the reaction CHOH* → HCO* + H* on Al-terminated Ni2Al3(10-11) by optB88-vdW//rev-vdW-DF2 (remark: the same calculation in rev-vdW-DF2 missed its lab check) → forward activation barrier from the adsorbed reactant 0.65 eV
reaction cyclo[CH2CH2CH2CHCHCH]* → chd* + H* on Si/Ti-terminated Ti5Si3(0001), chd: 1,3-cyclohexadiene by RPBE//rev-vdW-DF2 (remark: the program warned about an electronic state) → forward activation barrier from the adsorbed reactant 0.89 eV
reaction MoCp(CO)2(NO)* → MoCp(CO)2* + NO* on Mo(111) by optB88-vdW//rev-vdW-DF2 (remark: the same calculation in rev-vdW-DF2 missed its lab check; an adsorbate's ring lies on the surface, and has nearly left its metal; it probably has a faster way to split) → forward activation barrier from the adsorbed reactant 0.06 eV
reaction Ru(hfac)2(CO)2* → Ru(CF3C(O)CC(CF3)O)(hfac)(CO)2* + H* on Ru(0001) precovered with 23.9 B per nm², 1.59 nm² cell, hfac: hexafluoroacetylacetonate by RPBE//rev-vdW-DF2 (remark: the barrier may be too high, as the path starts above the reactants' lowest state; the search may have missed a lower arrangement of the layer; the reactant is unbound in this method, so this means little) → forward activation barrier from the adsorbed reactant 1.73 eV